First-principles data

Crystal & Space group & Functional & Result \\
\hline
V2MnIr2CuGa2 & P-4m2 & r2SCAN & N(EF) with SOC 0.37 per eV per atom \\
Ti3CoIr2GaAl2 & #38 & r2SCAN & N(EF) with SOC 0.34 per eV per atom \\
TaMnPt6 & #123 & r2SCAN & N(EF) with SOC 0.45 per eV per atom; E_coh with spin-orbit coupling 5.86 eV per atom \\
Pt3Sn2Ge2 & #12 & r2SCAN & N(EF) with SOC 0.34 per eV per atom \\
Ir2CuB & #63 & r2SCAN & N(EF) with SOC 0.61 per eV per atom; E_coh with spin-orbit coupling 5.84 eV per atom \\
Cs3Pb4F12 & Im-3m & r2SCAN & N(EF) with SOC 0.15 per eV per atom \\
YbInI4 & #10 & r2SCAN+rVV10 & N(EF) with SOC 1.41 per eV per atom \\
Y3MgIr3Zn2 & Amm2 & r2SCAN & N(EF) with SOC 0.46 per eV per atom; E_coh with spin-orbit coupling 4.71 eV per atom \\
Sn3Te2Se & #15 & r2SCAN+rVV10 & N(EF) with SOC 0.009 per eV per atom \\
InTa2Se2S2 & Imm2 & r2SCAN & N(EF) with SOC 0.34 per eV per atom \\
Hf2Co2Zn3 & #12 & r2SCAN & N(EF) with SOC 0.51 per eV per atom; E_coh with spin-orbit coupling 3.88 eV per atom \\
Y2Cu4AuGa3 & #115 & r2SCAN & N(EF) with SOC 0.53 per eV per atom \\